At the r²SCAN level, the Mg-Ag-In compound Mg8Ag2In (Imm2, orthorhombic) shows a density of states within about 0.4 eV of the Fermi level of 0.299 states/eV per atom.
According to MS-PBEl, the Mg-Cu compound MgCu2 (P63/mmc, hexagonal) has a density of states within about 0.4 eV of the Fermi level of 0.384 states/eV per atom.
According to HSE, the Ta-Ni-Zn compound TaNi2Zn (P4/mmm, tetragonal) has a density of states within about 0.4 eV of the Fermi level of 0.415 states/eV per atom, a shear modulus (Hill average) of 77.28 GPa, a Young's modulus (Hill average) of 202.9 GPa, a Poisson's ratio (Hill average) of 0.313, a longitudinal speed of sound in a polycrystal of 4.927 km/s and a transverse speed of sound in a polycrystal of 2.572 km/s.
According to mBEEF, Cu2ZrS3 (copper zirconium sulfide) (C2/m, monoclinic) has a calculated band gap of 0.9 eV.
At the r²SCAN level, a (100)-oriented surface of Ta-Al compound Ta2Al3 (Fdd2, orthorhombic) (9.1 Å film) shows a density of states within about 0.2 eV of the Fermi level of 0.363 states/eV per atom.
At the HSEsol level, a (10-10)-oriented surface of La-Ru-In compound La3RuIn (P63/mmc, hexagonal) (6.5 Å film) shows a work function of 3.1 eV.
According to r²SCAN, a (110)-oriented surface of Ti-Pt-Al compound TiPt2Al (P4/mmm, tetragonal) (8.0 Å film) has a density of states within about 0.2 eV of the Fermi level of 0.737 states/eV per atom.
According to SCAN+rVV10, a neutral Sc-on-Al antisite in YSc2Al (P4/mmm) (32-atom cell, from the pure elements) (remark: doubtful: it includes the strain energy of another functional's geometry) has a formation energy of 1.6 eV.
According to HSE, a (110)-oriented surface of Nb-Ru-Co-Al compound NbRu3Co2Al4 (P4mm, tetragonal) (8.5 Å film) has a density of states within about 0.2 eV of the Fermi level of 0.348 states/eV per atom.
According to rSCAN, RbCdSbBr5Cl (P1, triclinic) has a calculated band gap of 3.3 eV.
According to GGA-PBEsol, a (010)-oriented surface of La-Zn-Sn compound La3Zn2Sn2 (Immm, orthorhombic) (9.0 Å film) has a work function of 3.1 eV.
At the GGA-PBEsol level, Ni6Ag2CoCu3Sn4 (Cm, monoclinic) shows a density of 9.851 g/cm³, a mean distance to the nearest neighbour of 2.585 Å, a lattice constant a of 9.487 Å, a lattice constant b of 8.604 Å, a lattice constant c of 7.124 Å and a β of the conventional cell of 131.5 °.